Q: What does r2SCAN with the gap of HSE06, with independent particles give for Al5C3N (P63/mmc)?
A: The highest principal refractive index at 1310 nm is 2.60.

Task: estimate the optB86b-vdW result for BaSbSe2F (P4/nmm).
Answer: density 5.56 g/cm³ and energy above competing phases 31 meV/atom

As measured, Ca3Al2O6 (amorphous) has a formation enthalpy of -848 kcal/mol (298 K, glass).
Task: estimate the PBE0 result for tricalcium aluminate (R3).
Answer: formation energy -3.08 eV/atom

Task: estimate the r2SCAN, from the Fermi surface result for Li2CoGa8 (P4/mmm).
Answer: mean plasma frequency 6.37 eV

Q: What does perturbation theory (r2SCAN) give for PtSnTe (P213)?
A: The electronic permittivity, as AMSET was given it is 28.8.

Task: estimate the phonons alone in r2SCAN, at 300 K result for La3Pd5 (Cmcm).
Answer: mean free path of electrons at 300 K in r2SCAN 4.3 nm

Q: What does Boltzmann equation in r2SCAN+U give for Ni2Co(PO4)2 (P21)?
A: The share of the lattice thermal conductivity that is tunnelling between modes at 300 K by the Boltzmann equation in r2SCAN+U is 6.05 % and the mean width of the phonons, as a share of their frequency, at 300 K by the Boltzmann equation in r2SCAN+U is 1.70 %.

Q: What does BSE on r2SCAN give for ZnBe2S3 (Fdd2)?
A: The linear dichroism of the Be K edge is 5.25 Mb and the depth of the Be K edge's first peak under the conduction band by the Bethe-Salpeter equation is 0.5 eV.